Calculated properties

[rev-vdW-DF2] BaPtIn3 (1 0 0) (I4mm), 9.5 Å thick layer: density of states within about 0.2 eV of the Fermi energy = 0.562 states/eV per atom
[GW (G0W0@r2SCAN)] lanthanum diselenide (LaSe2) (Immm), (1 0 0)-oriented surface, 4.3 Å thick layer: calculated lowest direct bandgap = 3.961 eV